Computed values

## Ga-Zn-O in the amorphous phase (Ga:Zn at. ratio 1:1), Zn atom (neighbours O at 1.96, 2.04 and 2.35 Å; H at 1.60 Å; nearest metal Ga at 2.64 Å; 1.6 Å from the defect) at an O vacancy with one H 2.2 Å away (charge -1; as H on metal; the missing O was bonded to 1 Ga and 3 Zn; the metals nearest to the vacant site are Ga at 1.5 Å, Zn at 1.7 Å, Zn at 1.8 Å, Zn at 2.0 Å and Ga at 3.3 Å)
LAK on r2SCAN geometries results
remark: such values missed their lab check; a learned potential made the glass; metals trap two of the electrons
⁶⁷Zn quadrupole coupling C_Q (eQV_zz/h): -27.9 MHz
EFG asymmetry parameter η: 0.71

## non-crystalline In–Ga–Zn oxide with [In]:[Ga]:[Zn] = 1:2:1, Ga atom (bonded to 5 O at 1.85 to 2.14 Å), undefected host, quenched structure no. 6
r²SCAN results
remark: such values missed their lab check; a learned potential made the glass
⁷¹Ga quadrupolar coupling constant C_Q: 17.0 MHz
EFG asymmetry parameter η: 0.46

## reaction Al(CH3CH(CH2)CH3)3* → Al(CH3CH(CH2)CH3)2* + CH3CH(CH2)CH3* on Al/Sc-terminated Al3Sc(111) precovered with 2.0 (MeCp) per nm², simulation cell of 2.03 nm² in the surface plane
harmonic transition-state theory on optB88-vdW//rev-vdW-DF2 results
remark: the same calculation in rev-vdW-DF2 missed its lab check on clean surfaces' barriers; the surface itself rearranges; any barrier to entering the layer is left out; may be too fast, as any rise to the separated fragments isn't counted
log10 of the unblocked reaction probability per gas-surface encounter at 300 °C (no blocking by the layer): 0.0

## gaseous YCl2Br, name: bromodichloroyttrium
G0W0@ωB97X-D3(BJ)//ωB97X-D3(BJ) results
remark: not checked against measurements
vertical ionization energy from occupied level 1 (counted from the HOMO, degenerate levels as one): 11.1 eV
vertical ionization energy from occupied level 2 (counted from the HOMO, degenerate levels as one): 11.6 eV
vertical ionization energy from occupied level 3 (counted from the HOMO, degenerate levels as one): 11.9 eV
vertical ionization energy from occupied level 4 (counted from the HOMO, degenerate levels as one): 12.2 eV
vertical ionization energy from occupied level 5 (counted from the HOMO, degenerate levels as one): 12.6 eV
vertical ionization energy from occupied level 6 (counted from the HOMO, degenerate levels as one): 13.0 eV